Simulation summary

antipolar orthorhombic (Pbca) ZrO2 with La on 6.25% of the cation sites and W on 3.12% of the cation sites, stress-free, one quasi-random Zr29La2WO64 cell / r2SCAN+rVV10 / mean Bader charge of La 2.15 e / mean Bader charge of Zr 2.69 e / mean Bader charge of W 3.14 e / mean Bader charge of O -1.33 e